{"formula": "rhombohedral ZnCdGaSc3O8", "sg": "R3m, no. 160", "xc": "PBEsol", "remark": "doubtful", "hole mass (harmonic mean over directions) [m_e]": 1.498}
{"formula": "ZnCr2O4", "sg": "I41/amd", "case": "+1.5% biaxial strain in the (001) plane", "xc": "LDA", "hole mass (harmonic mean over directions) [m_e]": 2.283, "largest spin moment on one atom [μB]": 2.562}